DFT results

1. trigonal GaBAsSb (P3m1, #156): PET-MAD-S 1.6 (machine-learned potential) (remark: doubtful: it relaxed to a cell whose proportions differ from the given one's by over 8%; without LO-TO splitting) highest zone-center phonon 657 cm-1